| crystal | space group | case | theory | remark | result |
|---|---|---|---|---|---|
| Y4As3P | Pm-3m | - | r²SCAN | - | cell volume per atom 24 Å³/atom |
| tetragonal Au4ScCa3 | P4/mmm, tetragonal | (001) biaxial strain, ε∥ = -4.5%, ε⊥ = 0 | GGA-PBEsol | doubtful | E_strained − E_unstrained 45.94 meV per atom |
| rhombohedral V2Mg2SrO8 | R3m, rhombohedral | - | SevenNet-l3i5 (machine-learned potential) | - | cell volume per atom 13 Å³/atom |
| monoclinic KC2N2I | C2/m, monoclinic | [010] axis strained uniaxially by -1% | r²SCAN | - | longest K–X distance (X = first-shell neighbor) 2.903 Å |
| TiAl3-type Pd3In | I4/mmm | - | MS-B86bl | - | cell volume per atom 16 Å³/atom |
| hexagonal Ag2Ge3 | P63/mmc, hexagonal | - | HSEsol | doubtful: it relaxed to a cell whose proportions differ from the given one's by over 8% | electronic density of states near the Fermi level (within about 0.2 eV) 0.401 states/eV per atom |
| monoclinic CdZn3Mg4Se8 | C2, monoclinic | uniaxial [001] strain of +4.5%, laterally clamped | GGA-PBEsol | - | theoretical energy band gap 1.5 eV |
| cubic GaCoRuNb | F-43m, cubic | - | WC | - | net spin moment 0.2 μB per atom |